DFT results

* Ca2ThO3 (P63/mmc): r2SCAN theoretical density 6.62 g/cm³, decomposition energy (negative if stable) 200 meV atom⁻¹, energy of cohesion 6.10 eV atom⁻¹, N(EF) 0.12 per eV per atom
* Cr25 In4 N104 Zn75 (P1), spin polarization neglected: r2SCAN theoretical density 5.66 g/cm³, energy of cohesion 3.63 eV atom⁻¹
* CoRuCu (P3m1): r2SCAN theoretical density 10.15 g/cm³, decomposition energy (negative if stable) 151 meV atom⁻¹, energy of cohesion 4.82 eV atom⁻¹, N(EF) 0.83 per eV per atom
* O12 Re1 Te2 V1 (P21): r2SCAN+rVV10 theoretical density 5.67 g/cm³, decomposition energy (negative if stable) 46 meV atom⁻¹, energy of cohesion 4.70 eV atom⁻¹